Calculations on CH₃OH(ad) → CH₂OH(ad) + H(ad) on EtCp/Rh(111) (EtCp precoverage 1.9 × 10¹⁴ cm⁻²) (slab cell with a surface area of 1.57 nm²) with harmonic transition-state theory on r2SCAN+rVV10//rev-vdW-DF2 (remark: the same calculation in rev-vdW-DF2 missed its lab check on clean surfaces' barriers; the slab's lower magnetic state isn't used) yield a log₁₀ of the forward rate constant k_f (s⁻¹) at 200 °C of 3.9, a log₁₀ of the forward rate constant k_f (s⁻¹) at 300 °C of 5.3, a log₁₀ of the forward rate constant k_f (s⁻¹) at 400 °C of 6.2, a common logarithm of the rate constant of the back reaction in s⁻¹ per site, at 300 °C and unit coverages of 4.3 and a log₁₀ of the reaction probability per gas-surface collision at 300 °C, without blocking by the layer of -4.5.